First-principles data

crystal & space group & method & atomic volume [Å³ per atom] \\
\hline
SnGa$_{2}$CdP$_{4}$ & #111 & r²SCAN+rVV10 & 22.5 \\
SnAs2 & Pnma & DFT-r2SCAN & 26.9 \\